Ti3IrRh2 (space group P4/mmm), Hf on the Ti site (next to 4 Ir, 4 Rh and 4 Ti), 1 in every 12 substituted by r2SCAN -> DOS near E_F (about ±0.4 eV) 0.977 states/eV per atom
Cs2KMoCl6 (space group Fm-3m) by r2SCAN -> magnetic moment per atom 0.30 Bohr magnetons per atom